## hcp Ni in P63/mmc, (10-10) surface, 17.2 Å film
PBE results
γ_surf: 1.96 J m-2
experiment: Ni (Fm-3m): mean surface energy = 2.28 J/m² (solid-vapor surface)

## C1 Ge3 Si4 in P4̄3m, no. 215
GFN1-xTB (tight binding) results
volume: 19.5 A^3/atom

## Br2 Cs3 I3 Rb2 in I4/mmm, no. 139
PBEsol results
calculated largest energy gap near the Fermi level: 3.684 eV
calculated ε(lowest unoccupied) − ε(highest occupied): 3.684 eV

## TaMoC2 in Imm2, (100) surface, 8.8 Å film
vdW-DF2 results
remark: doubtful: it includes the strain energy of another functional's geometry
γ_surf: 2.56 J m-2

## sodium zinc antimonide in P4/nmm, no. 129, Ga substitutional on Zn (GaZn), 1-in-8 replacement
LDA results
mean density of states in a window of roughly ±0.4 eV centred on E_F: 0.117 states/eV per atom

## rutile titania, neutral H in an interstitial position (Hᵢ), supercell of 24 atoms
LDA results
calculated largest energy gap near the Fermi level: 2.212 eV
calculated ε(lowest unoccupied) − ε(highest occupied): 0.000 eV
experiment: undoped TiO2 (rutile, P42/mnm): band gap = 3.1 eV (nominal reported gap)

## HfN in P63/mmc
PBE results
mean density of states in a window of roughly ±0.2 eV centred on E_F: 0.264 states/eV per atom

## aluminium nitride in F4̄3m, no. 216, neutral vacant N site (VN), supercell of 54 atoms
PBE results
net spin magnetization integrated over the cell: 0.999 μ_B
highest spin moment of any atom: 0.014 μ_B

## 1T-SnSSe, sheet, 3 ML
PBE+D3(BJ) results
calculated E_g^dir: 0.997 eV

## N2 O3 Rb2 S3 in Pm, no. 6
PBEsol results
formation energy per atom: -0.54 eV per atom

## yuanjiangite (AuSn)
PW91 results
mean density of states in a window of roughly ±0.2 eV centred on E_F: 0.320 states/eV per atom
mean Fermi speed: 11.43 10⁵ m/s

## Ge3 N8 Si3 in P6̄, no. 174, C substitutional on N (CN) (next to 3 Si), doped with 6.25% carbon
HSE06@PBE results
calculated ε(lowest unoccupied) − ε(highest occupied): 1.848 eV
net spin magnetization integrated over the cell: 1 μ_B
highest spin moment of any atom: 0.230 μ_B